Computed values

[HSE06 hybrid DFT] diamond cubic Si (Fd-3m), Zn on Si's site next to Zn on Si's site, in its lowest form at each charge: relaxation volume for q = -2, EF at the VBM = 7.4 Å³, relaxation volume of the defect with charge -2, electron chemical potential at the CBM = 13.1 Å³, dE_f/dε_∥ ((001) biaxial strain, tension positive, charge state -2, EF = E_VBM) = -57 meV/%, dE_f/dε for uniaxial stress ∥ [110] (ε > 0 in tension, q = -2, EF = E_VBM, min. over orientations) = -75 meV/%, upper limit over orientations of the formation energy vs. tensile strain slope, uniaxial stress along [110], charge -2, Fermi energy at the valence band edge = 21 meV/%
[r2SCAN+rVV10 with HSE06 band edges] Mg3CdTe4 (P-43m), Ga on Cd's site, an ordered alloy, in the growth that favours it most, with chemical potentials relative to the elements of 0 eV for Ga and -0.2 eV for Cd (remark: not checked against measurements): energy of formation for net charge +1 with the electron chemical potential at the VBM = -0.98 eV, energy of formation for net charge -1 with the electron chemical potential at the VBM = 3.21 eV